HSE06 gives Sn$_{3}$TeSe$_{5}$ in R3 a computed E$_{g}$ (direct) of 1.154 eV.
PBEsol predicts that GaAl$_{2}$As$_{3}$ in P3m1 (+2.4% biaxial strain in the (11-20) plane) has an E$_{strain}$ of 11.86 meV atom⁻¹ and a mean biaxial stress (tension positive) of 3.395 GPa.
HSE06+D3(BJ) gives SNF in P$\bar{4}$2$_{1}$c an atomic volume of 14.8 Å³/atom.
PBEsol gives SnGeC4 in P3m1 a computed band gap E$_{g}$ of 0.00 eV.
r2SCAN gives SbAsP6 in R3 (remark: doubtful) a static dielectric constant of 17.4.
DD-RSH-CAM predicts that Ca4I5Cl3 in Cm has a computed band gap E$_{g}$ of 6.60 eV.
HSE06 predicts that LaRuRhAs$_{2}$ in I$\bar{4}$m2 (on the lattice of CaRuRhAs2) has a computed band gap E$_{g}$ of 0.00 eV.
PBEsol predicts that TaTiGe$_{2}$Si$_{2}$ in C2/m has an atomic volume of 15.0 Å³/atom.
PBEsol predicts that CsRbSn$_{2}$Br$_{6}$ in R32 has a formation enthalpy of -1.34 eV atom⁻¹.
r2SCAN+D3(BJ)-ATM gives RbNa$_{2}$BiBr$_{6}$ in R3 a reciprocal of the direction-averaged inverse hole effective mass of 2.684 m_0.
rev-vdW-DF2 gives Lu$_{2}$HfIr$_{3}$Co$_{3}$In$_{3}$ in Imm2 (remark: not the ground state) a magnetic moment of 0.11 Bohr magnetons per atom.
MS-B86bl gives RbCrSe$_{2}$ in R3m a computed band gap E$_{g}$ of 1.30 eV.
HSE06 predicts that CdAlGaSe3Te in P1 has a computed band gap E$_{g}$ of 2.52 eV.
PET-OMAD-S (machine-learned potential) predicts that AlSc$_{4}$InN$_{6}$ in P3m1 has a B$_{0}$ of 196 GPa.
PBEsol predicts that ZrRuFeSn in F$\bar{4}$3m has an electronic DOS in a window of about ±0.2 eV centered on the Fermi energy of 0.176 states/eV per atom, an average v$_{F}$ of 2.049 10⁵ m/s, a G$_{H}$ of 102.9 GPa, a Hill-averaged Young's modulus of 263.5 GPa, a c$_{11}$ of 337.8 GPa and a c$_{12}$ of 130.9 GPa.
AM05 predicts that Au$_{3}$BiSe$_{4}$ in C2/m has an electronic DOS in a window of about ±0.2 eV centered on the Fermi energy of 0.279 states/eV per atom.
SCAN+rVV10 predicts that PtCu$_{2}$Al$_{3}$ in Cmmm has an electronic DOS in a window of about ±0.2 eV centered on the Fermi energy of 0.261 states/eV per atom.
BEEF-vdW gives KAgF2 in R-3m a formation enthalpy of -2.02 eV atom⁻¹.
LDA predicts that SrZnGa$_{2}$O$_{5}$ in C2 has a m$_{e}$* of 0.24 m_0.
r2SCAN gives Mg$_{4}$GeSe$_{5}$ in I4/m a polycrystalline transverse sound velocity of 3.139 km/s and an elastic-constant Debye temperature T$_{D}$ of 375.0 K.
PBEsol gives Na$_{2}$InGaSe$_{4}$ in I$\bar{4}$ a formation enthalpy of -0.80 eV atom⁻¹.
PBEsol predicts that Na$_{3}$LuBr$_{6}$ in R3 has a reciprocal of the direction-averaged inverse hole effective mass of 0.998 m_0, a G$_{H}$ of 7.30 GPa, a Hill-averaged Young's modulus of 19.42 GPa, a c$_{11}$ of 28.39 GPa and a c$_{12}$ of 15.20 GPa.
PET-OMat-S+D3(BJ) (machine-learned potential) gives InAl$_{2}$P$_{2}$Sb in Imm2 a G$_{H}$ of 30.51 GPa, a Hill-averaged Young's modulus of 79.44 GPa, a Poisson's ratio (Hill) of 0.302, a H$_{V}$ (empirical estimate) of 4.607 GPa, a longitudinal acoustic velocity (polycrystalline average) of 5.177 km/s and a polycrystalline transverse sound velocity of 2.759 km/s.
HSE06 predicts that Cs$_{2}$K$_{3}$LiF$_{6}$ in C2 has a computed E$_{g}$ (direct) of 7.279 eV.
PBEsol on HSE06 bands + SOC predicts that ZnSiN2 in P3m1 (at 6 GPa) has an isotropic average of the electron mobility at T = 300 K of 502.3 cm2/V·s, an in-plane (basal) electron mobility at 300 K of 532.1 cm2/V·s, a mobility of electrons parallel to the c axis at T = 300 K of 442.9 cm2/V·s, a direction-averaged hole drift mobility at 300 K of 33.09 cm2/V·s, a μ$_{h}$,ab (300 K) of 42.97 cm2/V·s and a μ$_{h}$ (∥ c, 300 K) of 13.32 cm2/V·s.
PBEsol+SOC predicts that Sc$_{2}$MnRu$_{2}$Sn in P$\bar{3}$m1 has an electronic DOS in a window of about ±0.2 eV centered on the Fermi energy of 0.482 states/eV per atom, a maximum site-projected spin moment of 3.081 μ_B and a largest absolute orbital contribution to an atom's magnetic moment of 0.018 μ_B.
AM05 predicts that TiPdNiSn in F$\bar{4}$3m has a formation enthalpy of -0.53 eV atom⁻¹.
BEEF-vdW gives Si$_{2}$CSn in Fmm2 (-3% biaxial strain in the (010) plane) (remark: without LO-TO splitting) a highest phonon wavenumber at q = 0 (without LO–TO splitting) of 685 cm⁻¹.
PBEsol gives In$_{5}$As$_{4}$Sb in I$\bar{4}$ (+1.2% shear strain between [001] and [110]) a minimum optical phonon frequency ω$_{min}$ at the Γ point (imaginary modes negative) of 52.30 cm⁻¹.
PBEsol gives Zr$_{2}$SeS in Imma a minimum optical phonon frequency ω$_{min}$ at the Γ point (imaginary modes negative) of 40.95 cm⁻¹.
PBEsol+D3 predicts that InAl$_{2}$As$_{2}$P in P3m1 has a formation enthalpy of -0.36 eV atom⁻¹.
Measurements on unstrained Nb2O5 (phase not stated) find a band gap of 3.4 eV (approximate). HISS+SOC gives Nb$_{2}$O$_{5}$ (niobia) in P$\bar{1}$ (on the lattice of V2O5) a computed band gap E$_{g}$ of 4.95 eV.